Computed values

Compound  Symmetry  System  Theory  Remark  Result
amorphous multicomponent oxide with In, Ga and Zn cations in a mole ratio of 4:1:1  -  13 O atoms (those within 4 Å of the defect) at interstitial H (charge -1; as H on metal; nearest metals In at 1.8 Å, In at 2.5 Å, In at 2.9 Å, Zn at 3.3 Å and Zn at 3.5 Å)  r²SCAN  not checked against measurements; a learned potential made the glass; usually not the lowest form at this charge; includes a lasting rearrangement of the glass; without the cell's charged background, about 0.2 eV higher per unit of positive charge  mean initial-state O 1s core-level shift (CLS) in binding energy vs. the same atoms without the defect -0.22 eV
pristine TiN(100)  -  inhibitor layer of butylamine (bound by BuNH2 → C4H10N* + ½ H2), 1.78 nm² supercell  rev-vdW-DF2//r2SCAN+rVV10  r2SCAN+rVV10 missed its lab check on layers' densities and losses; its electronic state is in doubt  reaction energy per added molecule from 5.6 to 6.2 per nm² 0.26 eV
InGaZnO4 (indium gallium zinc oxide)  P2/m  lithium on the zinc site neighboring nitrogen on the oxygen site, Ga and Zn ordered in rows, charge +1, spin 1/2, on the O site with 2 Ga and 2 Zn at a mean 2.03 Å, about C1 symmetry, nucleus: O with 1 N at 1.35 Å and 1 In at 2.16 Å, 1.35 Å from the atom with the most spin  r2SCAN on HSE06 geometries  this charge is never the stable one  nuclear quadrupole coupling constant of ¹⁷O -11.3 MHz; site spin magnetisation (Voronoi-cell integration) 0.343 electrons
a regular Si-O bond near the interface of amorphous SiO2 on amorphous InGaZnO4  -  0.1 Å into the amorphous InGaZnO4 from interface 2, total charge 0, reaction: Si-O + HF → Si-F + H-O  r2SCAN+rVV10  one path at one site in one model; may include a change elsewhere in the stack; not checked against measurements  EIS relative to neutral site + HF(g) -0.27 eV; relative energy of the transition state (zero: separated neutral site and HF gas molecule) 1.19 eV; energy change from the isolated neutral site and gaseous HF to the final state -0.03 eV
polar Pca2₁ phase of HfO2 with 6.25 cat.% Al and compensating vacancies on 1.56% of O sites  -  (001) film, -2% epitaxial strain, one Hf30Al2O63 SQS supercell  GGA-PBEsol  not checked against measurements  a-axis lattice constant 5.114 Å; unit-cell parameter b 4.898 Å; lattice parameter c 5.095 Å
O-deficient site (V_O) with added N close to the a-HfO2/a-InGaZn4O7 interface  -  a-InGaZn4O7 side of interface 1, d = 0.6 Å  r²SCAN  one site in one model; shallow levels aren't counted  equilibrium charge state for EF = E_VBM of a-InGaZn4O7 1 e; stable charge state with the Fermi level at the conduction band minimum of a-InGaZn4O7 -1 e
polar orthorhombic (Pca21) HfO2 with Si on 6.25% of the cation sites  -  σ = 0, single SQS configuration, Hf30Si2O64  r²SCAN  not checked against measurements  a-axis lattice constant 5.298 Å; unit-cell parameter b 4.997 Å; lattice parameter c 5.033 Å
W  Im-3m  under a constant hydrostatic tension of 2 GPa, in tension along [111], other stresses relaxed, stress and strain counted from the hydrostatic state  r²SCAN  -  ε_trans along [1-10] at ε_axial = +15% -3.9 %; ε_trans along [1-10] at ε_axial = +17.5% -4.4 %; ε_trans along [1-10] at ε_axial = +20% -4.8 %; ε_trans along [1-10] at ε_axial = +22.5% -5.3 %; ε_trans along [1-10] at ε_axial = +25% -5.8 %; ε_trans along [1-10] at ε_axial = +27.5% -6.4 %
one N2 molecule on free-standing nanoporous graphene (one C6 ring removed, 6 pore-edge C atoms replaced by O)  -  at the saddle point for passage through the sheet  r2SCAN+rVV10  within the noise  magnitude of the imaginary frequency along the path for a fixed sheet 62 cm⁻¹
the aqueous cleavage of the Zn-O bond of Zn(OH)(H2O)2-OZn(OH)(H2O)2 (a cluster model of an oxide of In, Ga, Zn or Sn, such as IGZO or ITO) by H2O2 (keeping its O-O bond)  -  3 further explicit waters, etchant at 1 mol/L, a path on which the metal first binds the new group  ωB97M-V/SMD//B3LYP-D4  this method missed its lab check; includes the metal's uptake of water; the metal may hold too few waters; forms with a further bridge, which can be much lower, were left out  electronic energy of the pre-reaction complex with respect to the separated reactants -85.2 kJ/mol; Eel(TS1) − Eel(separated reactants) for Zn–O bond formation with 2 H transfers -46.6 kJ/mol; INT electronic energy vs. separated reactants (non-water ligand added to metal, target bond unbroken) -74.7 kJ/mol; Eel(TS2, Zn–O cleavage) − Eel(separated reactants) -48.5 kJ/mol; electronic energy of the post-reactive complex measured from the reactants at infinite separation -56.8 kJ/mol
amorphous Si3N4 with surface densities of 4.3 NH2 and 4.3 NH per nm²  -  reaction N-H* + Mo(MeCp)(CO)2(NO) → N-Mo(CO)2(NO)* + MeCpH (Mo(MeCp)(CO)2(NO) = dicarbonyl(methylcyclopentadienyl)(nitrosyl)molybdenum) at a full inhibitor layer of acetic acid (bound by AcOH + NH2* → C2H3O2* + NH3; 4.3 per nm²), 1.16 nm² supercell  ωB97M-V//r2SCAN+rVV10  not checked against measurements; its edge-sharing tetrahedra may be unusually reactive; one patch of a glass that a learned potential made; the slab has a lower form  transition-state energy relative to the separated reactants 1.97 eV; reaction barrier from the adsorbed state 2.98 eV; change in transition-state energy on inhibition, inhibited minus uninhibited, most favourable site on each surface 1.10 eV; ΔEr for forming the adsorbed products from the non-interacting reactants 0.31 eV; reaction energy from the separated reactants to the separated products 1.42 eV
one Cu atom on a free-standing graphene monolayer with a divacancy and 4 substitutional N at its rim  -  -  r2SCAN+rVV10  not checked against measurements; the atom falls into the opening, which then holds it; leaving the opening costs more  ΔE‡ for passage through the sheet, relative to the landing site 0.00 eV
amorphous MoO3 slab with a surface OH density of 4.1 per nm², modeling the native oxide on molybdenum  -  reaction O-[C3H9Si]* + Hf(NMe2)4 → O-Hf(NMe2)3* + [C3H9Si]NMe2 (Hf(NMe2)4 = tetrakis(dimethylamido)hafnium) at a full inhibitor layer of (dimethylamino)trimethylsilane (bound by SiMe3(NMe2) + H* → SiC3H9* + C2H7N; 2.7 per nm²), less one molecule per cell,, 1.46 nm² supercell  rev-vdW-DF2//r2SCAN+rVV10  not checked against measurements; from a constrained structure, not a true saddle; its electronic state is in doubt; may be too low, as electrons probably enter the slab's coarsely sampled conduction band; one patch of a glass that a learned potential made  transition-state energy relative to the separated reactants 1.66 eV; reaction barrier from the adsorbed state 2.82 eV
amorphous ternary oxide containing indium and gallium in a mole ratio of 1 to 2  -  In atom (bonded to 6 O; to 5 O without the defect; 3.79 Å from the defect) at interstitial H (charge -1; as H on metal; nearest metals Ga at 1.5 Å, Ga at 2.2 Å, Ga at 2.8 Å, Ga at 3.1 Å and Ga at 3.7 Å)  LAK on r2SCAN geometries  such values missed their lab check, which had only other elements; a learned potential made the glass; usually not the lowest form at this charge; includes a lasting rearrangement of the glass  indium-115 quadrupolar coupling C_Q -224 MHz
Ni2Si (dinickel silicide)  Pnma  interstitial carbon, lowest-energy site, C coordinated by 2 Si and 4 Ni, C from CH4 with H2 as by-product  r2SCAN+rVV10 on rescaled r2SCAN geometries  not checked against measurements  heat of solution without zero-point correction 4.06 eV; E_sol incl. r2SCAN ZPE 3.52 eV
elementary step SiH2I2* → SiHI2* + H* on the Si termination of tetragonal MoSi2(112) at 12.1 nm⁻² O precoverage  -  surface cell area 1.24 nm²  r2SCAN+rVV10//rev-vdW-DF2  not checked against measurements; the surface itself rearranges; the layer has a lower arrangement that the search missed; may include a further rebuilding of the surface  reaction energy with each species adsorbed separately -0.61 eV
Si–C cleavage reaction of Si(OH)3-CH2SiH3 (a cluster modeling SiC or SiCO) with HF in water  -  no further explicit waters, etchant at 1 mol/L, a second alternative to the lowest path found, dissociative path  PBE0-D3(BJ)/SMD//B3LYP-D4  this method missed its lab check  free energy of activation ΔG_act (25 °C, max. rise from reactants or any prior minimum) 155.0 kJ/mol
O on N's site in a stack of amorphous Al2O3 between TiN(001) electrodes with 5.2 more O per nm²  -  4.3 Å inside the electrode from interface 1, at a site bonded to 6 Ti, 8.6×10¹³ per cm²  r²SCAN  one site in one model; not checked against measurements  ΔEf at the gate-electrode Fermi level, O2 and N2 molecules as references -1.61 eV
Si (elemental silicon)  -  substitutional tin atom neighboring interstitial iron, charge +1, spin 3/2, about C2v symmetry, nucleus: Si with 4 Si at 2.34 to 2.36 Å, 4.55 Å from the atom with the most spin, mean of 4 alike  HSE  -  site spin magnetisation (Voronoi-cell integration) 0.006 electrons; s contribution to the site's PAW-sphere spin magnetisation 0.001 electrons; integrated p spin density inside the atomic PAW sphere 0.003 electrons
monoclinic hafnium(IV) oxide  P2_1/c  silicon on the hafnium site neighboring interstitial hydrogen, charge -1, C1 symmetry, local vibrational mode: the 5th highest of 6, a bend or wag of H across its bond to Si  r²SCAN  -  fraction of the mode's kinetic energy localized on the defect's H atom 0.48; mode kinetic energy fraction on O at 1.63 Å from the defect's Si 0.23; fraction of the mode's kinetic energy localized on the defect's Si atom 0.08; mode kinetic energy fraction on O at 1.66 Å from the defect's Si 0.08; mode kinetic energy fraction on O at 1.64 Å from the defect's Si 0.07
gas-phase reaction Cu(hfac)(CO) → Cu(hfac) + CO  -  hfac: hexafluoroacetylacetonato  a collision-limit estimate on PBE0-D3(BJ)  not checked against measurements  maximum possible log10 k∞ at 200 °C, k∞ in s⁻¹ 0.0; maximum possible log10 k∞ at 300 °C, k∞ in s⁻¹ 3.1; maximum possible log10 k∞ at 400 °C, k∞ in s⁻¹ 5.2
H atom loss from gaseous Hf(O)H2 to form Hf(O)H  -  -  ωB97M-V//ωB97X-D3(BJ)  not checked against measurements  D_0 3.08 eV
Si–O bond cleavage in Si(OH)3-OSiH3 (SiO2 cluster model) by HF with acetic acid in aqueous solution  -  associative reaction path, 1 M etchant as a preformed complex, 3 added explicit waters  PBE0-D3(BJ)/SMD//B3LYP-D4  this method missed its lab check; the change with temperature is unreliable  log10 of the pseudo-first-order Eyring rate constant per bond in s⁻¹ at 80 °C and 1 mol/L preassociated etchant 4.3
hydroxylated (101) surface of α-cristobalite SiO2, 4.9 OH nm⁻², all single silanols  -  reaction O-SiMe3* + SiH2Cl2 → O-SiH2Cl* + SiMe3Cl (inhibitor's displacement; following O-H* + SiMe3(NMe2) → O-SiMe3* + HNMe2; the grafted Si is bonded to one O of the surface), 1.63 nm² surface cell  transition-state theory on rev-vdW-DF2//r2SCAN+rVV10  not checked against measurements  log₁₀ of the first-order rate constant for reaction from the adsorbed state, in s⁻¹, at 300 °C -8.5; log₁₀ of the first-order rate constant for reaction from the adsorbed state, in s⁻¹, at 400 °C -5.7